With DFT (PBEsol), we obtain for Mn3 O6 S1 (R3, #146) a density of 4.925 g/cm³, a mean distance to the nearest neighbour of 1.804 Å, a lattice constant a of 5.101 Å, a lattice constant c of 13.15 Å and a mean distance from the S site to its 6 nearest neighbours of 1.711 Å.
Calculations on As3 In2 P1 Sb2 (Pmm2, #25) with DFT (PBEsol) yield a density of 6.607 g/cm³, a mean distance to the nearest neighbour of 2.737 Å, a lattice constant a of 5.652 Å, a lattice constant b of 7.963 Å, a lattice constant c of 4.070 Å and a mean distance from the Sb site to its 4 nearest neighbours of 2.767 Å.
Calculations on Si4 V1 W2 Zr1 (Pm, #6) with DFT (PBEsol) yield a density of 8.922 g/cm³, a mean distance to the nearest neighbour of 2.504 Å, a lattice constant a of 4.845 Å, a lattice constant b of 4.001 Å, a lattice constant c of 5.978 Å and a β of the conventional cell of 92.08 °.
With DFT (PBE), we obtain for Ca2GaSbO6 (P4/mmm) a density of 4.971 g/cm³, a mean distance to the nearest neighbour of 2.082 Å, a lattice constant a of 3.922 Å, a lattice constant c of 7.985 Å and a mean distance from the Ca site to its 12 nearest neighbours of 2.805 Å.
Calculations on Al3 P1 Sb2 (Cmc21, #36) with DFT (PBEsol) yield a density of 3.792 g/cm³, a mean distance to the nearest neighbour of 2.472 Å, a lattice constant a of 12.54 Å, a lattice constant b of 7.235 Å, a lattice constant c of 6.866 Å and a mean distance from the Sb site to its 4 nearest neighbours of 2.664 Å.
Calculations on As1 B1 Ga1 N1 (P3m1, #156) with rev-vdW-DF2 yield a density of 4.945 g/cm³, a mean distance to the nearest neighbour of 2.094 Å, a lattice constant a of 2.655 Å, a lattice constant c of 9.324 Å and a mean distance from the Ga site to its 9 nearest neighbours of 2.738 Å.
Calculations on Mn2 Pd1 Pt1 (Pmmm, #47) with DFT (PBEsol) (remark: not the ground state) yield a density of 11.78 g/cm³, a mean distance to the nearest neighbour of 2.677 Å, a lattice constant a of 2.906 Å, a lattice constant b of 3.436 Å, a lattice constant c of 5.809 Å and a mean distance from the Mn site to its 12 nearest neighbours of 2.754 Å.
Calculations on Sn2S3Se (P3m1) with rev-vdW-DF2 yield a density of 5.017 g/cm³, a mean distance to the nearest neighbour of 2.686 Å, a lattice constant a of 3.692 Å, a lattice constant c of 11.57 Å and a mean distance from the Sn site to its 6 nearest neighbours of 2.698 Å.
With DFT (PBEsol), we obtain for Cd1 La2 O6 Si1 (P4/mmm, #123) a density of 6.826 g/cm³, a mean distance to the nearest neighbour of 2.048 Å, a lattice constant a of 4.020 Å, a lattice constant c of 7.743 Å and a mean distance from the Cd site to its 4 nearest neighbours of 2.010 Å.
With DFT (r2SCAN), we obtain for Al1 As1 Ga1 N1 (Cm, #8) a density of 4.708 g/cm³, a mean distance to the nearest neighbour of 2.070 Å, a lattice constant a of 12.11 Å, a lattice constant b of 3.547 Å, a lattice constant c of 6.187 Å and a β of the conventional cell of 99.89 °.
With PBE+D3(BJ), we obtain for Pd1 S2 (P-3m1, #164) a density of 5.704 g/cm³, a mean distance to the nearest neighbour of 2.401 Å, a lattice constant a of 3.574 Å, a lattice constant c of 4.488 Å and a shortest distance from Pd to another atom of 2.401 Å. Experimentally, Pd1 S2 (orthorhombic, Pbca) has a density of 4.71 g/cm³.
With DFT (PBEsol), we obtain for Co1 Ge2 Pt3 Si2 (Pm, #6) a density of 12.03 g/cm³, a mean distance to the nearest neighbour of 2.394 Å, a lattice constant a of 5.507 Å, a lattice constant b of 3.548 Å, a lattice constant c of 5.973 Å and a β of the conventional cell of 90.64 °.
Calculations on BaSnO2S (P4/mmm) with DFT (PBEsol) yield a density of 5.957 g/cm³, a mean distance to the nearest neighbour of 2.368 Å, a lattice constant a of 4.238 Å, a lattice constant c of 4.968 Å and a mean distance from the Sn site to its 4 nearest neighbours of 2.119 Å.
Calculations on B4 Mo1 (Immm, #71) with DFT (PBEsol) yield a density of 5.517 g/cm³, a mean distance to the nearest neighbour of 1.859 Å, a lattice constant a of 2.941 Å, a lattice constant b of 4.949 Å, a lattice constant c of 5.757 Å and a mean distance from the Mo site to its 12 nearest neighbours of 2.270 Å. Experimentally, B4 Mo1 (P63/mmc) has a density of 6.176 g/cm³.
With DFT (PBEsol), we obtain for Cr1 F3 Mo1 N3 (Cm, #8) a density of 3.612 g/cm³, a mean distance to the nearest neighbour of 1.760 Å, a lattice constant a of 7.502 Å, a lattice constant b of 7.718 Å, a lattice constant c of 3.924 Å and a β of the conventional cell of 91.90 °.
With DFT (r2SCAN), we obtain for wurtzite AlAs a density of 3.699 g/cm³, a mean distance to the nearest neighbour of 2.456 Å, a lattice constant a of 4.005 Å, a lattice constant c of 6.587 Å and a mean distance from the Al site to its 4 nearest neighbours of 2.458 Å. Experiment gives AlAs (cubic, F-43m) a density of 3.76 g/cm³ (300 K).